{"compound": "tetragonal Au₂AgAl", "space_group": "P4/mmm", "method": "DFT-HSE06", "bulk modulus [GPa]": 121}
{"compound": "tetragonal BeH₂", "space_group": "I4̄2d", "system": "uniaxial strain ∥ [100]: -2.4%", "method": "DFT-HSE06", "calculated smallest direct gap [eV]": 7.069}
{"compound": "tetragonal TiTa₂Cr", "space_group": "P4/mmm", "method": "DFT-r2SCAN", "formation energy [eV per atom]": 0.11}
{"compound": "K2ZnGeCl6", "space_group": "R3", "system": "+3% biaxial strain in the (10-10) plane, other dimensions held", "method": "DFT-HSE06", "mean distance to the nearest neighbour [Å]": 2.470, "shortest distance from Zn to its first shell of neighbours [Å]": 2.195, "longest distance from Zn to its first shell of neighbours [Å]": 2.197}
{"compound": "orthorhombic GeO", "space_group": "Pmn2₁", "method": "mTASK", "calculated band gap [eV]": 1.82}
{"compound": "cubic YLaInSn", "space_group": "F4̄3m", "system": "at the lattice parameters of CaLaInSn", "method": "DFT-PBEsol", "remark": "without LO-TO splitting", "highest zone-center phonon frequency [cm⁻¹]": 115}
{"compound": "tetragonal Mg₂TeS", "space_group": "P4̄m2", "method": "revPBE0", "calculated band gap [eV]": 3.25}
{"compound": "trigonal MgScZr", "space_group": "P3m1", "method": "revTPSS", "remark": "doubtful", "mean Fermi velocity [10⁵ m/s]": 1.986}
{"compound": "monoclinic Sc₆NiRu₂Ir₃", "space_group": "C2/m", "method": "r2SCAN+rVV10", "volume [Å³ per atom]": 16.1}
{"compound": "Na2PbGeTeSe3", "space_group": "Cm", "method": "DFT-HSE06", "calculated band gap [eV]": 2.00}
{"compound": "tetragonal B₂NP", "space_group": "P4̄m2", "system": "+1.2% (110) biaxial strain", "method": "GFN1-xTB (tight binding)", "energy relative to the unstrained cell [meV/atom]": 3.837, "mean in-plane stress, positive in tension [GPa]": 5.750}
{"compound": "orthorhombic Pd₃Cu₂Ge", "space_group": "Cmmm", "method": "AM05", "density of states within about 0.2 eV of the Fermi level [states/eV per atom]": 0.263}
{"compound": "orthorhombic TiRuW₂N₄", "space_group": "Pmm2", "system": "at the lattice parameters of TiNbW₂N₄", "method": "DFT-HSE06", "calculated band gap [eV]": 0.00}
{"compound": "tetragonal K₂SF₄Cl₂", "space_group": "I4/m", "method": "mBEEF", "formation energy [eV per atom]": -1.87}
{"compound": "orthorhombic CoGe₂", "space_group": "Cmce", "system": "+1.5% (001) biaxial strain", "method": "DFT-PBEsol", "remark": "without LO-TO splitting", "highest zone-center phonon frequency [cm⁻¹]": 286}
{"compound": "tetragonal TaRu₅Si₄", "space_group": "P4/mmm", "method": "DFT-PBEsol", "remark": "doubtful", "lowest optical phonon at the zone centre (negative if imaginary) [cm⁻¹]": 40.93}